Calculated properties

formula & space group & system & method & remark & result \\
\hline
β-Ga2O3 & C2/m & Cu on Ga's site, in its lowest form at each charge & HSE06 & not checked against measurements & (+/0) charge transition level above the VBM 0.33 eV; pressure coefficient of ε(+1/0) − E$_V$ -12 meV/GPa; pressure coefficient of E$_C$ − ε(+1/0) 58 meV/GPa \\
a-In–Ga–Zn–O with cation ratio In:Ga:Zn = 4:2:3 & - & Zn atom (bonded to 4 O at 1.92 to 2.11 Å), defect-free, melt-quenched sample 6 & LAK on r2SCAN geometries & such values missed their lab check; a learned potential made the glass & electric quadrupole interaction constant C_Q(⁶⁷Zn) 52.8 MHz \\
diamond-cubic Ge & Fd-3m & Ga on Ge's site next to a vacancy of Ge, net spin 0 μB at charge -1 and 1 μB at charge -2 & DD-r2SCAN & the spin is unsure; depends on the cell's size; such values missed their lab check & relaxation energy in charge state -1, from the equilibrium geometry of charge state -2 0.02 eV; HR factor, q = -1, starting at the q = -2 geometry 1.7; effective vibrational energy ħΩ of the charge -1 state along the -1/-2 configuration coordinate 12 meV; relaxation energy in charge state -2, from the equilibrium geometry of charge state -1 0.02 eV; HR factor, q = -2, starting at the q = -1 geometry 1.8; effective vibrational energy ħΩ of the charge -2 state along the -1/-2 configuration coordinate 12 meV \\
Al(CH3)3 adsorbed on Ru(0001) precovered with 5.9 CH3 per nm² & - & 1.02 nm² cell & rev-vdW-DF2 & this method missed its lab check on clean surfaces; the layer rearranges into a higher form than its reference, and a lower one may exist & adsorbate binding energy (negative = attractive) -1.15 eV \\
amorphous In-Ga-Zn oxide (In:Ga:Zn = 10:1:1) & - & In atom (bonded to 5 O at 2.12 to 2.28 Å), defect-free, quenched sample 4 & r2SCAN & such values missed their lab check, which had only other elements; a learned potential made the glass & ¹¹⁵In NMR quadrupolar coupling parameter C_Q 96 MHz; quadrupolar asymmetry parameter η$_Q$ 0.68 \\
CF adsorbed on Si(100)-(2×1), with one H on each dimer atom & - & coverage 0.85 per nm², reacted: its C on 2 Si, inserted into a surface bond, and in the surface 1 Si-Si bond opened & ωB97M-V//r2SCAN+rVV10 & not checked against measurements & adsorption energy with surface reaction, referenced to the gas-phase molecule (exothermic negative) -3.19 eV \\
gas-phase oxidative addition CoCp(CO) + H2O → CoHCp(OH)(CO) & - & - & PBE0-D3(BJ)//ωB97X-D3(BJ) & the same calculation in ωB97M-V missed its lab check on activation energies & ΔH‡ (298 K, singlet path, vs. separated reactants) 111.4 kJ/mol \\
uncovered Mo(110) compared with a SiOCH surrogate, methylated amorphous SiO$_2$ carrying 2.8 Si-bound CH$_3$ and 1.4 OH per nm² & - & initial uptake of bis(tert-butylimido)bis(dimethylamido)molybdenum with no inhibitor, gas-phase precursor at a pressure of 10 Pa & transition-state theory on rev-vdW-DF2//r2SCAN+rVV10 (no better than guessing on published processes) & this method missed its lab check on sticking probabilities; first steps on ideal surfaces, not a film's selectivity; one patch of a glass that a learned potential made; the slab may have a lower form; this approach missed its lab check on selectivity; uptake on Mo(110) may be too high & decadic logarithm of the uptake rate ratio r(Mo(110))/r(SiOCH) at 150 °C 0.0; decadic logarithm of the uptake rate ratio r(Mo(110))/r(SiOCH) at 250 °C 0.7; decadic logarithm of the uptake rate ratio r(Mo(110))/r(SiOCH) at 350 °C 1.7 \\